Computed values

Crystal & Case & Method & Remark & Result \\
\hline
clean (110) surface of molybdenum & reaction SiMe2(nBu)(NMe2) → SiMe2(nBu)* + NMe2* (SiMe2(nBu)(NMe2) = butyl(dimethylamino)dimethylsilane), 1.12 nm² of surface per supercell & optB88-vdW//r2SCAN+rVV10 & r2SCAN+rVV10 missed its lab check on barriers; crowded by its periodic images & activation barrier (from the adsorbed state) 0.68 eV; transition-state energy (relative to the separated reactants) -0.82 eV \\
Pca2_1 Hf0.5Zr0.5O2 (011) slab in vacuum (8 cation layers) & polar axis along c, alternating Hf and Zr planes, 3 HCl adsorbed per 37 Å² surface cell on each side & r2SCAN+rVV10 & not checked against measurements; it may have no barrier to the lower form; only metastable & effective coordination number in cation layer 7 (counted from the polarization's positive face) 6.4; effective coordination number in cation layer 8 (counted from the polarization's positive face) 6.1 \\
CH2CHCHO* on Ru(0001) & - & detailed balance with unit sticking on optB88-vdW//rev-vdW-DF2 & the same calculation in rev-vdW-DF2 missed its lab check on binding energies & log10 of the desorption rate constant in s⁻¹ (200 °C) -5.9; log10 of the desorption rate constant in s⁻¹ (300 °C) -1.7; log10 of the desorption rate constant in s⁻¹ (400 °C) 1.2 \\
the reaction NiCp2* → Ni(Cp)* + (Cp)* on Ni-terminated δ-Ni2Si(100) (axes b < a < c) precovered with 6.4 CH3 per nm² & 1.57 nm² cell & r2SCAN+rVV10//rev-vdW-DF2 & the same calculation in rev-vdW-DF2 missed its lab check on clean surfaces' barriers; a lower path may have been missed; DFT didn't follow the whole path & activation barrier from the adsorbed reactant 1.49 eV; energy of the transition state relative to the gas-phase reactant 0.78 eV \\
neutral loss of C2H4 on electron ionization of gaseous AlBr3(C2H4) (products: AlBr3⁺ + C2H4 + 2 e⁻) & - & B2GP-PLYP-D3(BJ)//ωB97X-D3(BJ) & not checked against measurements & thermochemical threshold energy at 0 K 10.91 eV \\
β-phase Ga2O3 (C2/m) at a doping level of 3.2×10²¹ cm⁻³ (Sn substituting for 8.33% of the Ga atoms) & periodic array of neutral dopants, site beside 6 O, at the undoped r2SCAN lattice, site symmetry m & r2SCAN & the same calculation in HSE06 missed its lab check & change from spin-orbit coupling in the optical effective mass (undoped host with as many electrons in rigid bands) 0.0 % \\
N-doped amorphous Ga-Zn-O (one N_O, Ga:Zn = 5:1) & charge +1, as N bonded to an O, with O bonded to Ga at 1.89 Å, Zn at 2.20 Å, and N bonded to Ga at 1.90 Å, Ga at 1.92 Å, Zn at 2.08 Å & r2SCAN & a learned potential made the glass & O-N bond length 1.520 Å; highest harmonic wavenumber of the defect's atoms, with the host held 816 cm-1; Bader charge of that O -0.91 e; Bader charge of that N -0.94 e \\
MgO & Cr_{Mg} defect, q = +1, 2S = 3, no scattering by free electrons or holes & HSE06 (partly with r2SCAN force constants) + T-matrix and Boltzmann transport & the same calculation in r2SCAN missed its lab check on dopants that give free carriers; the defect's scattering is probably a little low; leaves out scattering by the defect's spin or reorientation & threshold defect concentration (lowering the lattice thermal conductivity at 300 K by 10%) 1.1e+20 cm⁻³ \\